{"compound": "solid In2(C6H12NO)2(Me)4 (C6H12NO has SMILES CC([O-])=NC(C)(C)C)", "system": "molecular crystal, space group P-1, hypothetical packing copied from the Al analogue", "method": "r²SCAN-D4//rev-vdW-DF2", "remark": "the same calculation in rev-vdW-DF2 missed its lab check on differences between like compounds; melting and decomposition are ignored; this method overstates metal-organics' vapor pressures, on average over tenfold", "log10 of the vapor pressure in Pa (25 °C)": 0.4, "log10 of the vapor pressure in Pa (75 °C)": 3.0, "log10 of the vapor pressure in Pa (125 °C)": 4.9, "sublimation temperature at a vapor pressure of 1 Torr [K]": 330}
{"compound": "solid Cu(C7H10F6NO2)2 (C7H10F6NO2 has SMILES COCCNCC([O-])(C(F)(F)F)C(F)(F)F)", "system": "molecular solid crystallizing in P-1, primitive cell containing 3 formula units", "method": "rev-vdW-DF2", "remark": "this method missed its lab check on differences between like compounds; melting and decomposition are ignored; this method overstates metal-organics' vapor pressures, on average over tenfold; this functional's sublimation energies depend on the pseudopotentials", "log10 of the vapor pressure in Pa (25 °C)": -8.1, "log10 of the vapor pressure in Pa (150 °C)": -0.1, "log10 of the vapor pressure in Pa (200 °C)": 1.9, "log10 of the vapor pressure in Pa (250 °C)": 3.5, "sublimation temperature at a vapor pressure of 1 Torr [K]": 479}
{"compound": "solid In(hfac)(Me)2", "system": "molecular crystal in I41/a with Z = 8 in the primitive cell, ordered approximant of a disordered structure", "method": "rev-vdW-DF2", "remark": "this method missed its lab check on differences between like compounds; melting and decomposition are ignored; this method overstates metal-organics' vapor pressures, on average over tenfold; the volume may be wrong, to judge by measurements; a free molecule has an imaginary mode; this functional's sublimation energies depend on the pseudopotentials", "log10 of the vapor pressure in Pa (-50 °C)": -1.5, "log10 of the vapor pressure in Pa (0 °C)": 2.1, "log10 of the vapor pressure in Pa (25 °C)": 3.4, "log10 of the vapor pressure in Pa (50 °C)": 4.6, "sublimation temperature at a vapor pressure of 1 Torr [K]": 274}
{"compound": "solid Sc(hfac)3", "system": "molecular crystal, space group P-3, Z = 6 in the primitive cell, hypothetical structure based on the Mo analogue", "method": "rev-vdW-DF2", "remark": "this method missed its lab check on differences between like compounds; melting and decomposition are ignored; this method overstates metal-organics' vapor pressures, on average over tenfold; a very soft mode may overstate the entropy and pressure; this functional's sublimation energies depend on the pseudopotentials", "log10 of the vapor pressure in Pa (0 °C)": -0.7, "log10 of the vapor pressure in Pa (25 °C)": 1.2, "log10 of the vapor pressure in Pa (50 °C)": 2.9, "log10 of the vapor pressure in Pa (100 °C)": 5.5, "sublimation temperature at a vapor pressure of 1 Torr [K]": 311}